r2SCAN on HSE06 geometries gives S_P–V_In in ZB indium monophosphide (charge state 0, S = 1, approximately Cs symmetry) (remark: the ground state is unsure) a net spin on all the In atoms of 0.07 electrons, a net spin on all the P atoms of 1.92 electrons and a net spin on all the S atoms of 0.01 electrons.
hybrid DFT (HSE06) gives Zn_In–Zn_In in bixbyite diindium trioxide [No. 206] (charge state -1, total spin 1/2, In sites with CN = 6 (avg. In–O 2.18 Å) and CN = 6 (avg. 2.19 Å), point group ≈ C1) (remark: this charge is never the stable one) a net spin on all the In atoms of -0.02 electrons, a net spin on all the O atoms of 1.01 electrons and a net spin on all the Zn atoms of 0.01 electrons.